Computed values

compound; space group; system; method; remark; result
Mg2Pb3S5; R-3m, no. 166; +2% uniaxial strain along [1-100]; hybrid DFT (HSE06); -; "calculated minimum direct band gap 1.341 eV; ΔE vs. the undeformed cell 1.931 meV/atom; applied uniaxial stress (σ > 0 for tension) 1.342 GPa"
CsRbLi3Br5; Cm; -; PET-OMat-S+D3(BJ) (machine-learned potential); -; atomic volume 29.2 Å^3/atom
Pb2Sn2Se2STe; Cm; +2% biaxial strain in the (001) plane; DFT-PBEsol; doubtful: differences from other cells or methods may come from unequal k-meshes, smearings or other settings; softest optical mode frequency at q = 0 (negative if unstable) -47.53 cm⁻¹
Cs2ZnSnCl6; Fm-3m; -; hybrid DFT (HSE06); -; calculated minimum direct band gap 3.509 eV
Y4AgIn; P4/mmm, no. 123; -; DFT (r2SCAN); -; "ρph(300 K) in the ab plane 87.57 micro-ohm cm; c-axis resistivity due to electron-phonon scattering at room temperature 232.1 micro-ohm cm; electron-phonon interaction constant lambda 0.771; electronic mean free path ℓ at room temperature 2.121 nm"
Zr3C2; P-3m1; +1.5% biaxial strain in the (11-20) plane, other dimensions held; hybrid DFT (HSE06); -; softest optical mode frequency at q = 0 (negative if unstable) 116.6 cm⁻¹
W3Rh; Fm-3m, no. 225; -; hybrid DFT (HSE06); -; calculated E_gap 0.00 eV
W2N; P63/mmc, no. 194; -0.8% biaxial strain in the (0001) plane; DFT-PBEsol; -; softest optical mode frequency at q = 0 (negative if unstable) 47.87 cm⁻¹